Simulation summary

Within optB88-vdW//r2SCAN+rVV10, the reaction [C4H4S]* + Ru(tmm)(CO)3 → [C4H4S]Ru(tmm)(CO)2* + CO (Ru(tmm)(CO)3 = tricarbonyl(trimethylenemethane)ruthenium) at a full inhibitor layer of thiophene (bound by thiophene → C4H4S*; 2.5 per nm²) on clean Ru(0001) (A = 1.57 nm² per cell) (remark: not checked against measurements) is found to have a final-state energy with products adsorbed, relative to reactants at infinite separation of -1.50 eV.
N(CH3)2 adsorbate on Al3Ta(110), Al-terminated was studied in rev-vdW-DF2 (remark: this method missed its lab check), where its E_form (ref. CH4(g), NH3(g), H2(g)) equals 0.61 eV.
The silicon–silicon complex (Si_Hf–Si_Hf) in monoclinic hafnium dioxide (charge state 0) was studied in r²SCAN (remark: such values missed their lab check), where its initial-state chemical shift of the oxygen 1s binding energy for one atom 4.5 Å from the centre of the defect, referenced to the perfect lattice equals -0.65 eV.
the F-43m InAs host with tellurium incorporated at 3.12% of the arsenic lattice positions (5.6×10²⁰ cm⁻³) (neutral dopants in a periodic supercell, lattice constants fixed at the undoped r2SCAN+rVV10 values, without SOC) was studied in HSE06 on r2SCAN geometries (remark: this method missed its lab check), where its theoretical energy gap change of the dopant-free host with an equal number of excess electrons in a homogeneous neutralizing background equals -0.036 eV.
An O atom (bonded to 4 In; 3.21 Å from the defect) at interstitial H (charge -1; as H on metal; nearest metals In at 1.9 Å, In at 2.0 Å, Ga at 2.8 Å, Ga at 3.0 Å and In at 3.5 Å) in non-crystalline In–Ga–Zn oxide with [In]:[Ga]:[Zn] = 3:2:1 was studied in r²SCAN (remark: not checked against measurements; a learned potential made the glass; the structure isn't a minimum in HSE06; usually not the lowest form at this charge; without the cell's charged background, about 0.2 eV higher per unit of positive charge; with the core hole its sign may differ), where its initial-state O 1s core-level shift (CLS) from the mean O binding energy in the defect-free film equals -0.14 eV and its O 1s binding energy shift in the initial-state approximation, relative to the same atom without the defect equals -0.02 eV.
aqueous hydrolysis of the silicon–nitrogen bond by H2O in silicon nitride modeled as the Si(NH2)2F-NHSiH3 cluster (3 additional explicit water molecules, pure water, associative mechanism) was studied in ωB97M-V/SMD//B3LYP-D4 (remark: this method missed its lab check; in ωB97M-V/SMD it lies below a neighboring minimum, so is no barrier from that side), where its ΔG(TS4) vs. separated reactants (H transfer, 25 °C) equals 22.5 kJ mol⁻¹.
Hf single atom + V_S(top) in free-standing 1T-ZrS2 monolayer was studied in rev-vdW-DF2 on r2SCAN+rVV10 geometries (remark: the same calculation in r2SCAN+rVV10 missed its lab check; may not be converged), where its transition-state energy relative to the isolated atom, for passage through the sheet equals -4.00 eV and its relative energy of the pass-through transition state (zero: adatom on pristine sheet) equals 1.61 eV.
a near-interface Si dangling bond with one Ge and two Si back-bonds under HfO2/SiO2 on Si-strained Si0.5Ge0.5(001) (lower Si0.5Ge0.5 (001) face against SiO2, interface 4, 0.6 Å into Si0.5Ge0.5) was studied in HISS (remark: one site in one model; the same calculation in HSE06 failed its lab check on Si and SiC), where its E_t − E_v (0/-1), Si0.5Ge0.5 equals 0.59 eV.
Within rev-vdW-DF2//r2SCAN+rVV10, the reaction Ru(EtCp)(dmpd) → Ru(EtCp)* + dmpd* (Ru(EtCp)(dmpd) = (2,4-dimethylpentadienyl)(ethylcyclopentadienyl)ruthenium) at a full inhibitor layer of acetic acid (bound by AcOH → C2H3O2* + ½ H2; 5.6 per nm²), less one molecule per cell, on TiN(100) (clean surface) (A = 1.78 nm² per cell) (remark: not checked against measurements; a product has no bond to the surface, and might desorb) is found to have a final-state energy with products adsorbed, relative to reactants at infinite separation of 0.71 eV.
The reaction Cl* + SiHCl3 → H* + SiCl4 on 2×1-reconstructed Si(100) with both atoms of each dimer terminated by one Cl apiece (1.18 nm² surface unit cell, gas-phase pressure of 10 Pa) was studied in transition-state theory on rev-vdW-DF2//r2SCAN+rVV10 (remark: this method missed its lab check on sticking probabilities), where its Arrhenius activation energy of the surface reaction starting from the adsorbed state at 250 °C equals 1.82 eV, its log10(k/s⁻¹) from the adsorbed state at 250 °C equals -6.1, its log10 of the back-reaction rate constant in s⁻¹ at 250 °C equals -6.0 and its log10 of the reactive sticking probability at 250 °C equals -20.6.
one Ru atom on free-standing monolayer 1H-TaS2 with O in place of one S of the upper face was studied in RPBE on rev-vdW-DF2 geometries (remark: not checked against measurements; a trap on the path costs more to leave; from below, a trap on the path costs more to leave), where its energy barrier for penetration through the sheet from above, measured from the landing site equals 1.96 eV and its penetration barrier from below, relative to the landing site equals 2.58 eV.
F on O's site in amorphous In-Ga-Zn oxide (In:Ga:Zn = 2:1:1) (at an O site originally bonded to Ga at 1.83 Å, Ga at 1.84 Å, Zn at 2.03 Å, Fermi level at the conduction band minimum, against ½F2 and ½O2) was studied in HSE06 (remark: a learned potential made the glass; not checked against measurements; one site in one model; includes a lasting rearrangement of the glass), where its energy of formation for charge state -1 equals 0.80 eV.